First-principles data

compound & symmetry & functional & result \\
\hline
NaScTi$_{15}$O$_{32}$ & Pm & B3LYP & calculated band gap 4.6 eV \\
AuSi2P3 & Cc & r2SCAN+rVV10 & volume 19 Å³/atom \\